single quintuple layer of In$_{2}$SSe$_{2}$ in the α-In$_{2}$Se$_{3}$ type with S-In-Se-In-Se atomic sheets from the bottom, polarization-flipped form with the fourfold metal on top, at the lattice of the polar form with the fourfold metal at the bottom by PBEsol (remark: not checked against measurements) => total energy referenced to the polar state 8.20 meV per 5-atom cell, change in electrostatic potential from the vacuum below to the vacuum above 1.466 V